Calculated properties

Crystal & Space group & System & Functional & Remark & Result \\
\hline
W_3 on the (101) face of α-cristobalite SiO2, single silanol number 4.9 OH/nm² & - & minimum-energy configuration found, non-reacted with the surface & rev-vdW-DF2 & the same calculation in r2SCAN+rVV10 missed its lab check; may include a change of the surface itself; rests on an intact structure that is metastable against reacting with the surface & detachment energy of one atom to an isolated adatom 5.33 eV \\
reaction CH3NH* → CH3N* + H* on Si-terminated ZrSi2(021) (axes c < a < b) & - & - & optB88-vdW//rev-vdW-DF2 & not checked against measurements & energy change of the surface reaction, each species adsorbed on its own -0.15 eV \\
gas-phase reaction HfCl4 + Si(NH2)4 → Hf(NHSi(NH2)3)Cl3 + HCl & - & second reactant: a molecular model of an amino group; surface modeled: silicon nitride & ωB97X-D3(BJ) & the pair has a much lower bound form, so the molecule may stay on the site instead; the new group bends back onto the metal, which a surface may not allow & ΔS_rxn at 298 K and 1 bar -12.1 J/(mol K); zero-point energy difference (products minus reactants) -8.6 kJ/mol \\
short-circuited NiSi2(001)/AlN(0001)/NiSi2(001) capacitor with a wurtzite film and Ni-terminated electrodes & - & 8 cation planes thick, fluorite-type NiSi2 strained to fit the film, abrupt single-domain model, at the interface that the polarization points away from & r2SCAN+rVV10 & not checked against measurements; an electrode reconstructed & height of the first electrode layer above the film's outermost cations 2.47 Å; interface-plane rumpling on the electrode side 0.15 Å; net Bader charge on the half of the electrode adjacent to the interface 4.34 e/nm²; average Bader charge of the film's outermost N atoms -2.25 e; largest outward offset of the film's N from its terminal cation layer 0.59 Å \\
periodic bulk crystal of In2O3 & Ia-3 & etch reaction 1/2 In2O3(s) + 3 HCl(g) + 2 NH3(g) → InCl3(NH3)2(g) + 1.5 H2O(g) & RPBE//r2SCAN+rVV10 & only r2SCAN+rVV10 has a lab check's verdict & overall reaction energy per atom removed -2.78 eV \\
amorphous Si3N4, surface groups: 4.3 NH2/nm² + 4.3 NH/nm² & - & (dimethylamino)dimethyl(3,3,3-trifluoropropyl)silane adsorbed, 1.16 nm² surface unit cell, gas-phase pressure of 10 Pa & transition-state theory on HSE06-D3(BJ)//r2SCAN+rVV10 & not checked against measurements; one patch of a glass that a learned potential made; the slab has a lower form & log10 of the fractional coverage of physisorbed or chemisorbed intact molecules in equilibrium with the gas at 250 °C, not counting reactions -6.9 \\
H-terminated Si(001)-(2×1) with nonrebonded SB steps & - & reaction H* + H* → H2(g) (recombinative desorption) at two neighbouring atoms of a step's edge (Si-H and Ge-H), lateral cell area of 4.73 nm² & rev-vdW-DF2//r2SCAN+rVV10 & r2SCAN+rVV10 missed its lab check on barriers; a spin crossing wasn't calculated; a state with two lone dangling bonds may have a lower, spin-polarized form & activation barrier 1.89 eV; backward barrier from the adsorbed products 0.03 eV \\
silylation channel of the gas-phase SiBr4 + SiH4 reaction leading to SiH3SiBr3 + HBr & - & - & PW6B95-D3(BJ)//ωB97X-D3(BJ) & not checked against measurements & ΔH‡(298 K) relative to separated reactants on the singlet surface 234.3 kJ/mol \\
the gas-phase dissociation Se(NCO)2 → Se(NCO) + NCO & - & - & ωB97M-V//ωB97X-D3(BJ) & not checked against measurements & ΔE_diss(0 K) 2.44 eV \\
amorphous In-Ga-Zn oxide (In:Ga:Zn = 1:1:4) & - & Zn atom (bonded to 4 O; 3.86 Å from the defect) at an O vacancy holding one H (charge +1; as H on metal; the missing O was bonded to 4 Zn; nearest metals Zn at 2.0 Å, Zn at 2.0 Å, Zn at 2.0 Å, Zn at 3.0 Å and Zn at 3.4 Å) & r2SCAN & not checked against measurements; a learned potential made the glass; without the cell's charged background, about 0.2 eV higher per unit of positive charge; with the core hole its sign may differ & initial-state Zn 1s core-level binding energy shift relative to the Zn average in the defect-free film 0.03 eV; initial-state ΔBE(Zn 1s) vs. the same atom without the defect 0.01 eV \\
amorphous InGaO_x (In/Ga = 3/1) & - & H atom (neighbours In at 1.96 Å (which has 5 O), In at 2.05 Å (5 O), In at 2.25 Å (5 O); nearest O at 2.69 and 2.73 Å) at an O vacancy holding one H (charge +1; as H on metal; the missing O was bonded to 3 In and 1 Ga; nearest metals In at 2.0 Å, In at 2.2 Å, In at 2.3 Å, Ga at 2.9 Å and In at 3.7 Å) & r2SCAN & such values missed their lab check, which had only other elements; a learned potential made the glass & nuclear quadrupole coupling constant C_Q of ²H -0.031 MHz; EFG asymmetry parameter η 0.79 \\
InGaZnO4 quenched into the amorphous state at 3 K ps⁻¹ & - & 13 O atoms (those within 4 Å of the defect) at interstitial H (charge -1; as H on metal; nearest metals Zn at 1.7 Å, Ga at 1.8 Å, Ga at 3.0 Å, Zn at 3.3 Å and Ga at 3.3 Å) & r2SCAN & not checked against measurements; a learned potential made the glass; usually not the lowest form at this charge; includes a lasting rearrangement of the glass; without the cell's charged background, about 0.2 eV higher per unit of positive charge & mean O 1s ΔBE (initial state, same atoms, defective minus defect-free) -0.16 eV \\
NiSi2(221) & - & fluorite structure, unreconstructed, terrace ending in a whole Si-Ni-Si layer, vicinal to (111), second lowest-energy edge termination in PBEsol at midway chemical potentials, whose least coordinated atom is Ni with 4 neighbours, with 1 fewer Si atom per period than the crystal and its terraces would have & LDA on rescaled PBEsol geometries & not checked against measurements & workfunction 4.89 eV \\
gaseous La(NH2) & - & name: amidolanthanum & B2GP-PLYP-D3(BJ)//ωB97X-D3(BJ) & not checked against measurements; spin-contaminated & VEA 0.32 eV; EA_ad 0.37 eV; anion vertical detachment energy 0.44 eV \\
Os & P6_3/mmc, #194 & free-standing [10-10] NW (diameter 0.87 nm), 20 atoms/cell, 300 K, I ∥ wire axis & RPBE on rescaled r2SCAN geometries & not checked against measurements; functionals differ widely on its moments & ballistic conductance at -0.2 eV relative to the Fermi level 6.21 G₀; ballistic conductance at -0.1 eV relative to the Fermi level 6.25 G₀; ballistic conductance at +0.1 eV relative to the Fermi level 5.78 G₀; ballistic conductance at +0.2 eV relative to the Fermi level 7.45 G₀ \\
180° ferroelectric domain wall lying in the (21-30) plane of wurtzite ZnO & - & IDB* structure, kink-kink separation 2.5 cells, kink-mediated wall motion using the existing kinks, ε_biax = +4% (⊥ polar axis) & r2SCAN & not checked against measurements & EDW 137.1 mJ/m²; domain-wall motion barrier per unit wall area 44.3 mJ/m²; difference in polarization between the domains on either side of the wall 135.1 μC/cm² \\
monoclinic HfO2(001) sandwiched between TaC(001) electrodes & - & O atom (bonded to 3 Hf at 2.06 to 2.14 Å; 5.4 Å into the monoclinic HfO2(001) from the electrode's outer plane) in a stack & LAK ΔSCF on r2SCAN geometries & atoms' shifts narrowly missed their lab check; one small model of the interface; the shift's zero is unsure by a few tenths of an eV & O 1s core-electron binding energy shift (ΔCEBE), zeroed at the mean 3 to 5.5 Å from the metal in the monoclinic HfO2(001) layer -0.29 eV \\
a free-standing (111) film of 5 cation layers cut from monoclinic (P21/c) Hf0.5Zr0.5O2 & - & Hf and Zr in alternate planes, with 4 HF taken up on each face per 49 Å² cell & r2SCAN+rVV10 & not checked against measurements & surface formation energy (mean of both faces, relative to the crystal and free HF at 0 K) -0.83 J m-2; total energy referenced to the bulk monoclinic (P21/c) crystal and isolated HF molecules at T = 0 K -253.3 meV per cation; integral adsorption energy per HF, starting from the uncovered film (negative for exothermic uptake) -1.890 eV \\
bare TiN(100) & - & reaction Ru(C6H6)(chd) → Ru(chd)* + C6H6* (Ru(C6H6)(chd) = (benzene)(1,3-cyclohexadiene)ruthenium) at a full inhibitor layer of bis(dimethylamino)dimethylsilane (bound by SiMe2(NMe2)2 → SiC4H12N* + C2H6N*; 1.1 per nm²), less one molecule per cell,, 1.78 nm² cell, gas at 10 Pa & transition-state theory on r2SCAN+rVV10 & not checked against measurements; a by-product's leaving isn't counted; from a constrained structure, not a true saddle; with estimated vibrations & base-10 logarithm of the per-site net rate in s⁻¹ at 150 °C, assuming no competing reactions 3.2; base-10 logarithm of the per-site net rate in s⁻¹ at 250 °C, assuming no competing reactions 2.4; base-10 logarithm of the per-site net rate in s⁻¹ at 350 °C, assuming no competing reactions 1.6 \\
gas-phase dissociation MoO2Et → Mo(O)Et + O & - & - & CCSD(T)//ωB97X-D3(BJ) & not checked against measurements; some of this molecule's thresholds have a large triples correction & ΔE_diss(0 K) 6.90 eV \\
clean (0001) surface of ruthenium & - & reaction Hf(NMe2)4 → C8H23HfN4* + H* (by C-H scission; Hf(NMe2)4 = tetrakis(dimethylamido)hafnium) at a full inhibitor layer of methanethiol (bound by MeSH → CH3S* + ½ H2; 6.3 per nm²), 1.57 nm² surface unit cell, gas-phase pressure of 10 Pa & transition-state theory on rev-vdW-DF2//r2SCAN+rVV10 & not checked against measurements; with estimated vibrations & Arrhenius activation energy referenced to the adsorbed state at 250 °C 1.88 eV; log10 of the first-order rate constant for reaction of the adsorbed species, in s⁻¹, at 250 °C -9.5; log10 of the backward rate constant (s⁻¹) at 250 °C 6.3; log10 of the fraction of impinging molecules that react at 250 °C -24.1 \\
Ge–Si bond oxidation in GeH(OH)2-SiH3 (SiGe cluster model) by aqueous H2O2 & - & stepwise oxidation mechanism, 3 additional explicit waters, etchant concentration 1 mol/L & r2SCAN-D4/SMD//B3LYP-D4 & this method missed its lab check & Gibbs energy of the fourth intermediate relative to the separated reactants (with the bond broken and nothing in its place, 25 °C) 16.9 kJ/mol; Gibbs energy of the fifth transition state relative to the separated reactants (Ge-O forms, O-O breaks and 3 H transfers, 25 °C) 42.1 kJ/mol; ΔG of the product complex vs. separated reactants (25 °C) -436.8 kJ/mol \\
Si(NC4H8)⁺ → Si⁺ + NC4H8 (gas phase) & - & ligand: pyrrolidino & ωB97M-V//ωB97X-D3(BJ) & not checked against measurements & dissociation energy (T = 0 K) 5.69 eV \\
orthorhombic Pca2₁ HfO2 with Ce on 12.5% of cation sites, the dopants ordered in consecutive neighbouring cation planes perpendicular to the polar phase's b axis & - & unclamped Hf28Ce4O64 supercell, homogeneous polarization inversion that interconverts the polar and nonpolar layers & r2SCAN & not checked against measurements & energy difference between the reversed and initial states at fixed dopant positions 0.0 meV per formula unit; spontaneous polarisation along c, taken as half the switched charge 46.1 μC/cm² \\
the gas-phase dissociative electron attachment e⁻ + GeCl3 → GeCl2 + Cl⁻ & - & - & PBE0-D3(BJ)//ωB97X-D3(BJ) & not checked against measurements & thermochemical threshold Eth(0 K) -1.49 eV \\
clean TiC(100) surface & - & full inhibitor layer of butanethiol (bound by BuSH → C4H9S* + H*), 1.21 nm² surface unit cell, packing density 2.5 molecules/nm² & optB88-vdW//r2SCAN+rVV10 & r2SCAN+rVV10 missed its lab check on layers' densities and losses & mean ΔE_rxn per molecule -1.35 eV; energy change on re-adsorption of the most loosely bound inhibitor molecule -1.20 eV \\
gas-phase reaction BCl(NH2)2 → B(NH2)2 + Cl & - & - & a collision-limit estimate on CCSD(T)//PBE0-D3(BJ) & not checked against measurements & log10 of the upper-bound first-order rate constant (s⁻¹) in the high-pressure limit at 200 °C -39.4; log10 of the upper-bound first-order rate constant (s⁻¹) in the high-pressure limit at 300 °C -29.6; log10 of the upper-bound first-order rate constant (s⁻¹) in the high-pressure limit at 400 °C -22.6 \\
interstitial H near the interface of Al2O3 on Al0.25Ga0.75N(0001) & - & 3.8 Å into the amorphous Al2O3 from interface 1, the Ga face, (0001), of Al0.25Ga0.75N against Al2O3, bonded to 1 O at charge +1, bonded to 2 Al at charge -1, Fermi level at the VBM of Al0.25Ga0.75N, against H2 molecules & HISS & one site in one model; its depth differs with its charge; not checked against measurements & ΔEf, charge state +1 -2.84 eV \\
Si2N2O & Cmc21 & Ni on Si's site, in its lowest form at each charge & r2SCAN & the spin is unsure; not checked against measurements & charge-state transition level (0/-) referenced to the VBM 0.83 eV; shift per unit pressure of the (0/-1) defect level measured from the valence band edge, ET − EV 20 meV/GPa; pressure derivative of the (0/-1) level depth below the conduction-band minimum 46 meV/GPa \\
SnNi2Y2 & Immm, #71 & r²SCAN geometry, a < b < c setting & HSE06 & - & ballistic-limit conductance per cross-sectional area, current crossing the (001) plane 0.459 ×10¹⁵ S/m²; ballistic-limit conductance per cross-sectional area, current crossing the (100) plane 0.436 ×10¹⁵ S/m²; ballistic-limit conductance per cross-sectional area, current crossing the (010) plane 0.322 ×10¹⁵ S/m²; ballistic-limit conductance per cross-sectional area, current crossing the (110) plane 0.401 ×10¹⁵ S/m²; ballistic-limit conductance per cross-sectional area, current crossing the (101) plane 0.450 ×10¹⁵ S/m²; ballistic-limit conductance per cross-sectional area, current crossing the (011) plane 0.369 ×10¹⁵ S/m² \\
gaseous InMe2Et⁻ & - & doublet, anion of: ethyldimethylindium & ωB97X-D3(BJ) & - & Hirshfeld charge of the indium atom 0.09 e; Hirshfeld charge per methyl ligand -0.36 e; Hirshfeld partial charge on the ethyl (Et) ligand -0.37 e; In Hirshfeld spin population 0.75; sum of Hirshfeld atomic spin populations within each CH3 ligand 0.08; ethyl ligand spin population from Hirshfeld analysis 0.09 \\
Si-terminated TiSi(210) slab with CH3CHC adsorbed (bulk axes b < c < a) & - & - & rev-vdW-DF2 & - & net charge of the adsorbed species by Bader analysis -1.26 e; work function change upon adsorption at one adsorbate per 0.97 nm² -0.34 eV; highest harmonic wavenumber of the adsorbate 3013 cm⁻¹ \\